Computed values

amorphous SiO2 with 4.1 OH/nm², reaction [C2H3O2]* + MoOCl4 → Cl* + [C2H3O2]MoOCl3 at a full inhibitor layer of acetic acid (bound by AcOH + OH* → C2H3O2* + H2O; 3.4 per nm²), less one molecule per cell,, lateral cell area: 1.45 nm²
functional: HSE06-D3(BJ)//r2SCAN+rVV10
remark: not checked against measurements; from a constrained structure, not a true saddle; one patch of a glass that a learned potential made; the slab has a lower form
transition-state energy (relative to the separated reactants): 1.04 eV
activation barrier (from the adsorbed state): 2.02 eV